First-principles data

Q: What does MACE-MPA-0 (machine-learned potential) give for Cr3W3Ge2 in R32?
A: The formation energy is 0.04 eV/atom.

Task: estimate the BLYP result for Sb3InTe6 in R3m (remark: doubtful: it includes the strain energy of another functional's geometry).
Answer: formation energy -0.08 eV/atom